First-principles data

compound	space group	system	expt.	functional	remark	top optical phonon [cm-1]
HgPt$_{3}$Al$_{8}$	Pm$\bar{3}$m, No. 221	-	-	rev-vdW-DF2	without LO-TO splitting	325
HgBe$_{3}$S$_{2}$Te$_{2}$	R3m, No. 160	-	-	DFT-r2SCAN	without LO-TO splitting	681
K2CaSn2S4	C2/m	+3.6% biaxial strain in the (100) plane, other dimensions held	-	DFT-r2SCAN	without LO-TO splitting	308
Ag$_{2}$CdSnSTe$_{3}$	Cm, No. 8	-3% uniaxial deformation along [010], cell otherwise fixed	-	DFT-r2SCAN	without LO-TO splitting	304
Sc$_{4}$AlGa$_{3}$	Cm, No. 8	pressure: 5 GPa	-	PET-OMAD-S (machine-learned potential)	without LO-TO splitting	355
Tl$_{2}$SnZn$_{2}$Te$_{4}$	C2/m, No. 12	-	-	DFT-PBEsol	without LO-TO splitting	177
YFI$_{2}$	P6$_{3}$/mmc, No. 194	-1.5% equibiaxial strain in (11$\bar{2}$0)	-	r²SCAN+D3(BJ)	without LO-TO splitting	301
ScNbO4	C2/m	-	-	DFT-r2SCAN	without LO-TO splitting	865
SrOs$_{2}$O$_{6}$	P$\bar{3}$1m, No. 162	+0.5% equibiaxial strain in (0001)	-	DFT-r2SCAN	without LO-TO splitting	673
zinc-blende cadmium selenide	F$\bar{4}$3m, No. 216	-2.4% [111] uniaxial strain	unstrained CdSe (zincblende, F-43m): zone-centre TO phonon 169 cm⁻¹ (300 K)	DFT-r2SCAN	without LO-TO splitting	167
SrInAs	P3m1, No. 156	-	-	PET-OMat-S (machine-learned potential)	without LO-TO splitting	155
V$_{2}$TiSiC$_{4}$	P3m1, No. 156	-	-	DFT-HSE06	without LO-TO splitting	773
CsErS$_{2}$	R$\bar{3}$m, No. 166	-	-	DFT-PBEsol	without LO-TO splitting	259
TlZnInI2Br4	C2	-	-	r²SCAN+D3(BJ)-ATM	without LO-TO splitting	182
VPt	Pm$\bar{3}$m, No. 221	lattice parameters set to VRu values	-	DFT-r2SCAN	without LO-TO splitting	228
TeSe$_{3}$O	P1, No. 1	+1% equibiaxial strain in (010)	-	DFT-PBEsol	without LO-TO splitting	551
Ag2HgSe4	I41/a	-	-	DFT-PBEsol	without LO-TO splitting	202
Ti$_{2}$Mo$_{2}$CN$_{3}$	Imm2, No. 44	-	-	PET-OMat-S (machine-learned potential)	without LO-TO splitting	672
Nb$_{3}$CuAu$_{2}$Zn$_{6}$	Cmmm, No. 65	-3.6% [010] uniaxial strain	-	DFT-r2SCAN	without LO-TO splitting	242
In4PAsSb2	Pmm2	at 3 GPa	-	DFT-r2SCAN	without LO-TO splitting	304
W$_{2}$B$_{3}$	Imm2, No. 44	-	-	HSE12s	without LO-TO splitting	845
CaZn2Sn	Fm-3m	-	-	BEEF-vdW	without LO-TO splitting	163
MgCd2Zn3O6	R3	-	-	DFT-PBEsol	without LO-TO splitting	561
HfSe$_{2}$Cl$_{2}$	P$\bar{1}$, No. 2	-	-	rVV10	without LO-TO splitting	295